Calculated properties

rhombohedral ZnSiN<sub>2</sub> [R3m]
functional: GW (G0W0 from PBE)
computed minimum vertical band gap: 1.812 eV

rhombohedral MoTiC [R3m]
functional: WC
average volume per atom: 12.5 A^3/atom